Calculated properties

## a-SiO2 slab with 4.1 surface OH per nm², reaction O-H* + SiMe3(NMe2) → O-SiMe3* + HNMe2 (SiMe3(NMe2) = (dimethylamino)trimethylsilane), 1.45 nm² cell, gas at 10 Pa
transition-state theory on HSE06-D3(BJ)//r2SCAN+rVV10 results
remark: not checked against measurements; one patch of a glass that a learned potential made; the slab has a lower form
E_a for desorption of the gaseous product (Arrhenius, 250 °C): 0.46 eV
log10(k_des/s⁻¹) of the gaseous product at 250 °C: 11.3

## amorphous Si3N4 with 4.3 NH2 and 4.3 NH per nm², reaction N-H* + RuCp2 → N-Ru(C5H5)* + CpH (RuCp2 = bis(cyclopentadienyl)ruthenium), 1.16 nm² cell, gas at 10 Pa
transition-state theory on HSE06-D3(BJ)//r2SCAN+rVV10 results
remark: not checked against measurements; its edge-sharing tetrahedra may be unusually reactive; one patch of a glass that a learned potential made; the slab has a lower form
E_a for desorption of the gaseous product (Arrhenius, 250 °C): 0.69 eV
log10(k_des/s⁻¹) of the gaseous product at 250 °C: 11.8

## amorphous HfO2 with 6.7 OH per nm², reaction OH* + Hacac → acac* + H2O (Hacac = acetylacetone (enol)), 1.19 nm² cell, gas at 10 Pa
transition-state theory on ωB97M-V//r2SCAN+rVV10 results
remark: not checked against measurements; one patch of a glass that a learned potential made
E_a for desorption of the gaseous product (Arrhenius, 250 °C): 0.66 eV
log10(k_des/s⁻¹) of the gaseous product at 250 °C: 10.0

## amorphous Al2O3 with 7.2 OH per nm², reaction OH* + BuNH2 → C4H10N* + H2O (BuNH2 = butylamine), 1.11 nm² cell, gas at 10 Pa
transition-state theory on rev-vdW-DF2//r2SCAN+rVV10 results
remark: not checked against measurements; one patch of a glass that a learned potential made; the slab has a lower form
E_a for desorption of the gaseous product (Arrhenius, 250 °C): 0.66 eV
log10(k_des/s⁻¹) of the gaseous product at 250 °C: 10.1